Relaxed structures from a DFT study of the reaction Mg* + Zn(CH3)2(g) → [1 Zn in Mg's place]* + Mg(CH3)2(g) at a top Mg atom (originally bonded to 5 O) on bare MgO(100)

They can include metastable forms and reference structures, such as a clean host or a free molecule. Learned potentials proposed many of the starting structures, and made any amorphous part.

A slab (Mg47O48Zn), relaxed in r2SCAN+rVV10 with the first 32 atoms held:
96
Lattice="11.8655 0 0 0 11.8655 0 0 0 25" pbc="T T F"
O 1.464 1.476 6
O 4.431 1.476 6
O 7.397 1.476 6
O 10.364 1.476 6
Mg 2.948 2.96 6.04
Mg 5.915 2.96 6.04
Mg 8.881 2.96 6.04
Mg 11.847 2.96 6.04
O 1.464 4.442 6
O 4.431 4.442 6
O 7.397 4.442 6
O 10.364 4.442 6
Mg 2.948 5.926 6.04
Mg 5.915 5.926 6.04
Mg 8.881 5.926 6.04
Mg 11.847 5.926 6.04
O 1.464 7.408 6
O 4.431 7.408 6
O 7.397 7.408 6
O 10.364 7.408 6
Mg 2.948 8.892 6.04
Mg 5.915 8.892 6.04
Mg 8.881 8.892 6.04
Mg 11.847 8.892 6.04
O 1.464 10.375 6
O 4.431 10.375 6
O 7.397 10.375 6
O 10.364 10.375 6
Mg 2.948 11.859 6.04
Mg 5.915 11.859 6.04
Mg 8.881 11.859 6.04
Mg 11.847 11.859 6.04
Mg 1.466 1.476 8.121
Mg 4.433 1.478 8.122
Mg 7.395 1.478 8.123
Mg 10.363 1.477 8.122
O 2.95 2.959 8.124
O 5.914 2.959 8.094
O 8.878 2.959 8.124
O 11.847 2.959 8.122
Mg 1.466 4.442 8.122
Mg 4.434 4.44 8.123
Mg 7.395 4.44 8.122
Mg 10.363 4.442 8.122
O 2.948 5.926 8.122
O 5.914 5.923 8.124
O 8.881 5.926 8.122
O 11.847 5.925 8.121
Mg 1.464 7.409 8.12
Mg 4.432 7.408 8.122
Mg 7.397 7.408 8.122
Mg 10.364 7.409 8.119
O 2.948 8.892 8.121
O 5.914 8.892 8.122
O 8.881 8.892 8.121
O 11.847 8.892 8.12
Mg 1.464 10.375 8.12
Mg 4.432 10.376 8.122
Mg 7.397 10.376 8.122
Mg 10.364 10.375 8.12
O 2.948 11.858 8.122
O 5.915 11.861 8.124
O 8.881 11.858 8.122
O 11.847 11.858 8.121
O 1.465 1.475 10.243
O 4.422 1.467 10.243
O 7.406 1.467 10.243
O 10.363 1.475 10.243
Mg 2.954 2.959 10.207
Zn 5.914 2.959 10.209
Mg 8.875 2.959 10.207
Mg 11.847 2.959 10.203
O 1.465 4.443 10.243
O 10.364 4.443 10.242
O 4.423 4.451 10.243
O 7.406 4.451 10.243
Mg 2.941 5.933 10.202
Mg 5.915 5.919 10.207
Mg 8.888 5.933 10.202
Mg 11.847 5.925 10.201
O 1.463 7.41 10.241
O 4.43 7.408 10.242
O 7.398 7.408 10.243
O 10.365 7.41 10.241
Mg 2.948 8.892 10.201
Mg 5.914 8.892 10.203
Mg 8.88 8.892 10.201
Mg 11.847 8.891 10.201
O 1.463 10.374 10.241
O 4.43 10.376 10.243
O 7.398 10.376 10.242
O 10.365 10.374 10.241
Mg 2.941 11.851 10.202
Mg 5.915 11.864 10.207
Mg 8.888 11.851 10.202
Mg 11.848 11.859 10.201
